DFT results

According to r2SCAN+rVV10 on rev-vdW-DF2 geometries, an ordered monolayer of the amine C8H19N (R-NH2 → RNH2*, R = octyl) on pristine (100) facet of Cu (3.94 molecules per nm², 1 per cell) (remark: not checked against measurements) has an average reaction energy per adsorbate (uncoated surface and gas as reference, negative = favourable) of -1.47 eV and a Φ_bare of 4.66 eV.

At the ωB97X-D3(BJ) level, gaseous CFCl2Br⁻ (doublet, anion of: bromodichlorofluoromethane) shows a C–F distance of 1.345 Å, a centre-to-ligand C–Cl distance of 1.768 Å, a C–Br distance of 2.653 Å, a Br–C–Cl valence angle of 112 °, a Br–C–F valence angle of 104 ° and a Cl–C–Cl angle of 111 °.

According to r2SCAN+rVV10, a slab model of the monoclinic ZrO2 (001) surface (P21/c, free-standing, 4 cation layers) (in-plane lattice relaxed, with areas as cut, bare) (remark: not checked against measurements; the film left that phase as it relaxed, and what it became depends on the search) has a lower principal in-plane strain from the bulk's lattice (positive if tensile) of -8.23 %, a higher principal in-plane strain from the bulk's lattice (positive if tensile) of 6.33 % and an energy gained by relaxing the in-plane lattice of 235.2 meV per cation.

According to B3LYP-D4/C-PCM, the aqueous cleavage of the Si-O bond of Si(OH)3-OAl(OH)3⁻ (a cluster model of a silicate of Al) by F⁻ (3 further explicit waters, etchant at 1 mol/L, associative path) (remark: this method missed its lab check; continuum solvation is poor at so high a charge; the metal has fewer neighbors than in many solids, so may react far more easily than its film; the metal may hold too few waters; forms with a further bridge, which can be much lower, were left out) has a rise in G at 25 °C evaluated between the same two points as the ωB97M-V barrier of 104.1 kJ mol⁻¹.

According to RPBE, Cl in an interstitial position (Cl_i) in cubic Ni (space group Fm-3m) (ferromagnetic, most stable site, Cl next to 6 Ni, Cl taken from HCl with release of H2) (remark: not checked against measurements) has an energy of solution ΔE_sol (ZPE not included) of 5.60 eV and a ZPE-corrected solution energy of 5.62 eV.

According to RPBE//r2SCAN+rVV10, the reaction H2O(g) → O(surface) + H2(g) on initially unpassivated TiN(100) with oxygen adsorbed to an areal density of 2.8 atoms/nm² (0.71 nm² cell) (remark: not checked against measurements; a rebuilt layer, which a real surface needn't reach) has an average reaction energy from zero to this coverage of -0.39 eV.

According to HSE06 on r2SCAN+rVV10 geometries, monoclinic (P21/c) HfO2 with Ca on 3.12% of the cation sites and compensating vacancies on 1.56% of the O sites (stress-free, one quasi-random Hf31CaO63 cell) (remark: not checked against measurements) has a calculated band-gap energy (counting any defect levels) of 5.4 eV.

At the ωB97M-V without VV10//ωB97X-D3(BJ) level, gaseous SnMe(NMe2)2 (name: bis(dimethylamido)(methyl)tin) (remark: not checked against measurements) shows an average static electronic dipole polarizability of 20.8 Å3.

At the ωB97M-V/SMD//B3LYP-D4 level, Si–O bond hydrolysis of Si(CH3)3-OSi(CH3)3 in water (3 further explicit waters, in pure water, direct path with no adduct) (remark: this method missed its lab check) shows a gas-phase electronic contribution to the activation free energy at 25 °C of 134.2 kJ mol⁻¹, a continuum solvation contribution to the Gibbs energy of activation at 25 °C of -24.6 kJ mol⁻¹, a zero-point energy contribution to the Gibbs free energy of activation at 25 °C of 1.2 kJ mol⁻¹, a ΔH_therm contribution to ΔG‡(25 °C) of -5.7 kJ mol⁻¹ and an entropic barrier −TΔS‡ at 25 °C of 57.7 kJ mol⁻¹.

At the DFT (r2SCAN) level, an unsupported (111) film with a thickness of 0.54 nm, made of cubic RhSi (space group P213) (8 atomic layers, unlike faces with the top one Rh-terminated and cut 0.81 Å above the next Si layer, 300 K, current along [1-21]) (remark: not checked against measurements) shows a ballistic conductance per unit width at E − E_F = -0.2 eV of 1.66 G₀/nm, a ballistic conductance per unit width at E − E_F = -0.1 eV of 2.40 G₀/nm, a ballistic conductance per unit width at E − E_F = +0.1 eV of 2.24 G₀/nm and a ballistic conductance per unit width at E − E_F = +0.2 eV of 1.83 G₀/nm.

According to a collision-limit estimate on ωB97M-V//PBE0-D3(BJ), the gas-phase reaction V(nPr)4 → V(nPr)3 + nPr (remark: not checked against measurements) has a log10(k∞,max/s⁻¹) at 200 °C of -0.4, a log10(k∞,max/s⁻¹) at 300 °C of 3.2 and a log10(k∞,max/s⁻¹) at 400 °C of 5.7.

According to r2SCAN-D4/SMD//B3LYP-D4, the aqueous cleavage of the Si-Si bond of Si(OH)-Si under the dimer of a nine-atom cage cut from Si(100) and capped with H (a cluster model of silicon) by F⁻ (3 further explicit waters, etchant at 1 mol/L, associative path) (remark: this method missed its lab check) has a largest free energy barrier at 25 °C measured from the reactants or any preceding minimum of 52.8 kJ mol⁻¹ and a log10(k_Eyring/s⁻¹) per bond at 25 °C with 1 mol/L etchant of 3.5.